Calculated properties

We ran r²SCAN on FrRb3Se2 (space group P-4m2) and found that its highest zone-centre vibration of the computed cell is 107.1 cm⁻¹.
When low-cristobalite AlPO4 is calculated with PBEsol, the highest zone-centre vibration of the computed cell is 1208 cm⁻¹.
When Ba8SiGe3O16 (space group Pm, No. 6) is calculated with r²SCAN, the highest zone-centre vibration of the computed cell is 903.1 cm⁻¹ and the energy of mixing from Ba2SiO4 and Ba2GeO4 in the Pnma structure is 1.940 meV/atom.
When Na2KH3F6 (space group C2/m, No. 12) is calculated with r2SCAN+D4, the highest zone-centre vibration of the computed cell is 1451 cm⁻¹ and the energy of mixing from KHF2 and NaHF2 in the R-3m structure is 5.641 meV/atom.
We ran HSE06 on PtBaO3 (space group Cmcm, No. 63) and found that its highest zone-centre vibration of the computed cell is 638.7 cm⁻¹.
We ran MACE-MPA-0 (machine-learned potential) on Al2RhRu2Nb (space group P2/m, No. 10) and found that its highest zone-centre vibration of the computed cell is 312.7 cm⁻¹.
When Cd3ZnS4 (space group P63mc, No. 186) is calculated with PBEsol, the highest zone-centre vibration of the computed cell is 312.8 cm⁻¹ and the energy of mixing from CdS and ZnS in the P63mc structure is 6.414 meV/atom.
When ZnCaO2 (space group Pnma, No. 62) is calculated with r²SCAN, the highest zone-centre vibration of the computed cell is 630.4 cm⁻¹.